| crystal | symmetry | system | method | result | measured |
|---|---|---|---|---|---|
| tetragonal Zr3Zn | I4/mmm | - | isotropic Eliashberg theory in r2SCAN | isotropic Eliashberg Tc 0.2 K | - |
| NaZn3GaO5 | P1 | - | HSE06 | theoretical energy band gap 3.13 eV | - |
| monoclinic Na2ZnSnO4 | P2/m | - | r2SCAN | static dielectric constant 10.5 | - |
| Ba4N7 | P-1 | - | r2SCAN+rVV10 | ΔHf -0.68 eV per atom | - |
| monoclinic Ga3SbP2 | Cc | - | HSE06 | volume 22.9 A^3/atom | - |
| rhombohedral lead(II) zirconate | R3c | - | PBEsol | maximum longitudinal piezoelectric constant e33 6.29 C m⁻²; maximum longitudinal piezoelectric strain coefficient 62.1 pC/N; largest g33 over all crystal orientations 62.2 mV m/N; maximum shear-mode piezoelectric charge coefficient 118.7 pC/N; hydrostatic charge constant (dh) 32.1 pC/N; maximum thickness-mode coupling k_t² for longitudinal bulk acoustic waves 30.0 % | - |
| hexagonal Rb2BaAu3Sb3 | P63/mcm | - | r2SCAN+rVV10 | net spin moment 0.00 μB/atom | - |
| rhombohedral LuAuO2 | R-3m | temperature: 300 | Boltzmann equation in r2SCAN | isotropic average of the lattice thermal conductivity at 300 K at the r2SCAN level 7.4 W/mK | - |
| triclinic Re4Se3S5 | P1 | - | HSE06 | theoretical energy band gap 1.61 eV | - |
| rhombohedral SrCaS2 | R-3m | - | r2SCAN | wavenumber of the softest optical phonon 130 cm^-1; wavenumber of the lowest infrared-active vibration 192 cm^-1; width of the negative-permittivity region between 30 and 330 cm⁻¹ 93 cm^-1 | - |
| monoclinic AsPO4 | Cc | - | HSE06 | ΔHf -1.79 eV per atom | - |
| tetragonal Mn3Pt | P-4m2 | - | r2SCAN | maximum atomic magnetic moment μ_max 3.86 μB; magnetisation μ0M 0.00 T; Fermi-level spin polarization magnitude 0.0 %; FM stabilisation energy against the most favourable competing order -234 meV per magnetic atom | Mn3Pt (Cu3Au type, Pm-3m): ordered moment 3 μB (for Mn, 77 K, atomically ordered) |
| monoclinic sodium orthophosphate | Cc | - | r2SCAN | ρ_calc 2.70 g/cm³; cohesive energy per atom 4.59 eV per atom | Na3PO4 (P-421c): cohesive energy 3550.7 kJ/mol (enthalpy of atomisation at 298 K) |
| monoclinic YH2Se2Br | P21/m | - | HSE06 | theoretical energy band gap 2.51 eV | - |
| antifluorite dicalcium stannide | - | - | r2SCAN | ρ_calc 3.08 g/cm³; cohesive energy per atom 3.23 eV per atom | Ca2Sn (Pnma): density 3.47 g/cm³ (single crystal, 273 K) |
| tetragonal Zn2TiSiN4 | I-4 | temperature: 300, mass of: Si, mass: 72.6 | Boltzmann equation in PET-MAD, on a structure that the potential relaxed and DFT didn't, with Si's mass set to 72.6 | coherence fraction κC/κL at 300 K (MLIP, BTE, one element's mass changed) 0.0 %; four-phonon scattering fraction for heat-carrying phonons at 300 K (BTE, MLIP, one element's mass changed) 4 %; phonon MFP at 50% κL accumulation at 300 K from the MLIP-based BTE with the atomic mass of one element modified 184.6 nm | - |